{"compound": "amorphous HfSiAlOxNy (Hf:Si:Al = 67:28:5, O:N = 50:50)", "method": "r2SCAN+rVV10", "remark": "a learned potential made the glass", "electronic dielectric constant ε_el": 5.02, "ε(0)": 17.7}
{"compound": "amorphous In0.66Zn0.34O1.33", "method": "r2SCAN+rVV10", "remark": "a learned potential made the glass", "electronic dielectric constant ε_el": 4.52, "ε(0)": 15.0}